Simulation summary

Q: What does MACE-MPA-0 (machine-learned potential) give for Ba<sub>4</sub>Zn<sub>2</sub>Sb<sub>3</sub>P (space group Cm, No. 8)?
A: The lowest optical phonon at the zone centre (negative if imaginary) is 45.06 cm⁻¹.

Q: What does r2SCAN give for SrAg<sub>2</sub>Al (space group R-3m, No. 166)?
A: The volume is 25 Å³/atom.

Q: What does HSE06 give for ZrTiPt<sub>2</sub>Si<sub>2</sub> (space group P-4m2, No. 115)?
A: The volume is 18 Å³/atom.

Q: What does HSE06 give for SrCaAsI (space group R3m, No. 160)?
A: The electron effective mass is 0.42 m_e.

Task: estimate the r2SCAN-L result for Ru<sub>3</sub>Ga (space group Fm-3m, No. 225).
Answer: density of states within about 0.2 eV of the Fermi level 1.030 states/eV per atom, mean Fermi velocity 2.275 10⁵ m/s, spin polarisation near the Fermi level 6.26 % and largest spin moment on one atom 1.248 μB

Q: What does PBEsol give for MgPtH<sub>4</sub> (space group Immm, No. 71)?
A: The bulk modulus is 42 GPa.

Q: What does PBEsol give for RuCuAl<sub>2</sub> (space group P6<sub>3</sub>mc, No. 186)?
A: The resistivity at 300 K is 24 μΩ cm.

Q: What does r2SCAN give for In4AlGaP4Sb2 (space group P1) (remark: without LO-TO splitting)?
A: The highest zone-center phonon is 412 cm-1.

Task: estimate the SevenNet-l3i5 (machine-learned potential) result for FeRu3Pt8 (space group C2/m) (remark: not the ground state).
Answer: volume 15 Å³/atom

Task: estimate the r2SCAN result for Zr2NbTaN4 (space group Pmm2).
Answer: density 9.414 g/cm³, mean distance to the nearest neighbour 2.236 Å, lattice constant a 3.068 Å, lattice constant b 5.535 Å, lattice constant c 5.323 Å and mean distance from the Ta site to its 6 nearest neighbours 2.231 Å

Task: estimate the r2SCAN result for Ca<sub>2</sub>ZnN<sub>2</sub> (space group C2/m, No. 12).
Answer: lowest optical phonon at the zone centre (negative if imaginary) 110.3 cm⁻¹, mean lattice thermal conductivity at 300 K 5.014 W/(m K) and mean lattice thermal conductivity at 300 K with a single isotope of each element 5.095 W/(m K)

Q: What does HSE06+D3(BJ) give for WReS<sub>3</sub>Te (space group P3m1, No. 156)?
A: The volume is 18 Å³/atom.

Q: What does HSE06+D3(BJ) give for Ta<sub>2</sub>Se (space group P4/nmm, No. 129)?
A: The lowest optical phonon at the zone centre (negative if imaginary) is 66.93 cm⁻¹.

Q: What does HSE06 give for CdHg<sub>3</sub>SSe<sub>3</sub> (space group Pm, No. 6)?
A: The hole mass (harmonic mean over directions) is 0.109 m_e and the energy of mixing from Cd4SSe3 and Hg4SSe3 in the Pm structure is 0.384 meV/atom.

Task: estimate the MACE-MPA-0 (machine-learned potential) result for Ti2Te (space group P63/mmc).
Answer: volume 20 Å³/atom

Task: estimate the MACE-MPA-0 (machine-learned potential) result for YPdHgGe<sub>2</sub> (space group I-4m2, No. 119).
Answer: elastic constant C11 81.14 GPa, elastic constant C12 89.25 GPa, elastic constant C13 72.16 GPa, elastic constant C33 116.4 GPa and elastic constant C44 -2.63 GPa

Q: What does PBEsol give for Hg3STe2 (space group C2)?
A: The formation energy is -0.1 eV/atom.

Q: What does LDA give for CoAsTe (space group Pmn21)?
A: The calculated band gap is 0.0 eV.

As measured, Kr (solid, Fm-3m) at ambient pressure has a band gap of 11.7 eV (from Wannier series limit, n=2 and 3 lines, optical exciton series).
Q: What does HSE06+D3 give for Kr (space group Pm-3n) (at 6 GPa)?
A: The calculated smallest direct gap is 8.548 eV.

Q: What does PET-OMat-S (machine-learned potential) give for Ga<sub>2</sub>AlPSb<sub>2</sub> (space group P3m1, No. 156) (-1.5% uniaxial strain along [1-100])?
A: The energy relative to the unstrained cell is 1.461 meV/atom and the uniaxial stress, positive in tension is -1.165 GPa.

Q: What does PBEsol give for Ca<sub>2</sub>AuZn<sub>6</sub> (space group P-3m1, No. 164)?
A: The volume is 18 Å³/atom.

Task: estimate the PBEsol result for Ga<sub>4</sub>As<sub>2</sub>BiP (space group I-4, No. 82) (+0.8% biaxial strain in the (110) plane).
Answer: lowest optical phonon at the zone centre (negative if imaginary) 59.26 cm⁻¹

Q: What does r2SCAN+rVV10 give for SnWMoSe<sub>6</sub> (space group Cm, No. 8)?
A: The volume is 23 Å³/atom.

In the lab, CaSiO3 (wollastonite, P-1) shows a static permittivity of 6.17 (293 K).
Task: estimate the r2SCAN+D3(BJ)-ATM result for cubic CaSiO<sub>3</sub> perovskite (space group Pm-3m, No. 221).
Answer: static dielectric constant 19